First-principles data

MACE-MPA-0 (machine-learned potential) run on trigonal MnCd2S3 in P3m1, trigonal, Cl_S (next to 3 Cd and 1 Mn), site fraction 1/12 (remark: not the ground state) finished: substitution energy = -0.2 eV
revPBE run on YTiGe in P4/nmm, (100) surface, 10.0 Å film finished: density of states within about 0.2 eV of the Fermi level = 1.270 states/eV per atom
PBE run on trigonal Si2CGe in P3m1, trigonal, Ga_Si (next to 1 Ge and 3 Si), with 5.56% gallium finished: density of states within about 0.4 eV of the Fermi level = 0.155 states/eV per atom
PBE run on cubic ordered AlAs0.25P0.75 in P-43m, cubic, As_i^0, 32 atoms/cell finished: largest spin moment on one atom = 0.154 μB
r²SCAN run on rock salt strontium monosulfide in Fm-3m, cubic, (001)-oriented surface, film 14.8 angstroms in thickness finished: ionization energy = 4.7 eV
LDA run on rhombohedral ordered Cd0.5Zn0.5S in R3m, rhombohedral, (11-20)-oriented surface, film 3.9 angstroms in thickness finished: electron affinity = 3.8 eV
r²SCAN run on monoclinic SnGeS2Se2 in Pm, monoclinic, two-dimensional (2D) nanosheet, 1L (remark: doubtful) finished: electron affinity = 5.7 eV
BLYP run on WMoC2 in P-6m2, (11-20) surface, 4.3 Å film finished: density of states within about 0.2 eV of the Fermi level = 0.706 states/eV per atom
PBEsol run on orthorhombic iron monoboride in Pnma, orthorhombic, (001)-oriented surface, film 4.0 angstroms in thickness finished: net magnetic moment = 1.0 μB/atom
PET-OMAD-S (machine-learned potential) run on monoclinic Pd2RhIr in C2/m, monoclinic, (010)-oriented surface, film 4.1 angstroms in thickness finished: surface energy = 2.4 J/m2
PBE run on MgZnO2 in R-3m, N substituting for O, 1 in 14 finished: lattice constant a = 3.049 Å, lattice constant c = 14.81 Å, mean distance from the doped site to its 6 nearest neighbours = 2.137 Å, change in volume per atom = 0.406 %
MACE-MPA-0 (machine-learned potential) run on α-PbO2-type germanium(IV) oxide, (100)-oriented surface, film 4.4 angstroms in thickness finished: surface energy = 1.2 J/m2